First-principles data

| crystal | space group | case | theory | remark | result |
|---|---|---|---|---|---|
| Mo2AuSe4 | Fd-3m, #227 | - | PBEsol+DMFT | not the ground state | maximum PM-phase persistent d-shell moment 2.144 μ_B; max. instantaneous d moment 2.635 μ_B |
| MoVTe4 | P-3m1, #164 | biaxial ε∥ = -2%, (0001) plane | PBEsol+DMFT | - | maximum PM-phase persistent d-shell moment 0.759 μ_B; max. instantaneous d moment 2.005 μ_B; m*/m_band 1.732 |
| TiCo4Ge3 | I4/mmm, #139 | - | PBEsol+DMFT | - | maximum PM-phase persistent d-shell moment 0.353 μ_B; max. instantaneous d moment 1.580 μ_B; m*/m_band 1.611 |
| Sr2TaNbN2O4 | P4cc, #103 | 5 GPa | PBEsol+DMFT | - | maximum PM-phase persistent d-shell moment 0.018 μ_B; max. instantaneous d moment 1.458 μ_B |
| rutile VO2 | P42/mnm, #136 | - | PBEsol+DMFT | - | maximum PM-phase persistent d-shell moment 0.651 μ_B; max. instantaneous d moment 1.573 μ_B; m*/m_band 2.026 |
| InTi4NiSe8 | F-43m, #216 | - | PBEsol+DMFT | - | maximum PM-phase persistent d-shell moment 0.387 μ_B; max. instantaneous d moment 1.573 μ_B; m*/m_band 1.465 |
| FeCo3B4 | Pm, #6 | - | PBEsol+DMFT | - | maximum PM-phase persistent d-shell moment 0.551 μ_B; max. instantaneous d moment 1.763 μ_B; m*/m_band 1.599 |
| Fe5Sn | Cmmm | - | PBEsol+DMFT | - | maximum PM-phase persistent d-shell moment 2.159 μ_B; max. instantaneous d moment 2.525 μ_B |
| Mn2P | I4/mcm, #140 | - | PBEsol+DMFT | - | maximum PM-phase persistent d-shell moment 0.729 μ_B; max. instantaneous d moment 2.076 μ_B; m*/m_band 1.852 |
| Ta2NbSiC4 | P3m1, #156 | - | PBEsol+DMFT | - | maximum PM-phase persistent d-shell moment 0.074 μ_B; max. instantaneous d moment 1.646 μ_B; m*/m_band 1.023 |
| Y5CoLi4 | P4/mmm, #123 | - | PBEsol+DMFT | - | maximum PM-phase persistent d-shell moment 0.646 μ_B; max. instantaneous d moment 1.546 μ_B; m*/m_band 1.246 |
| RuCoPtPd | Pmmm, #47 | - | PBEsol+DMFT | - | maximum PM-phase persistent d-shell moment 0.991 μ_B; max. instantaneous d moment 1.705 μ_B; m*/m_band 1.886 |
| CuNi4In | P-6m2, #187 | - | PBEsol+DMFT | - | maximum PM-phase persistent d-shell moment 0.219 μ_B; max. instantaneous d moment 1.009 μ_B; m*/m_band 1.767 |
| Ni5Cu | P-6m2, #187 | - | PBEsol+DMFT | - | maximum PM-phase persistent d-shell moment 0.327 μ_B; max. instantaneous d moment 1.040 μ_B; m*/m_band 2.257 |
| CoSe | P42/mmc, #131 | - | PBEsol+DMFT | - | maximum PM-phase persistent d-shell moment 0.980 μ_B; max. instantaneous d moment 1.634 μ_B; m*/m_band 2.941 |
| Y2TiFe3Ge4 | C222 | - | PBEsol+DMFT | - | maximum PM-phase persistent d-shell moment 1.718 μ_B; max. instantaneous d moment 2.250 μ_B |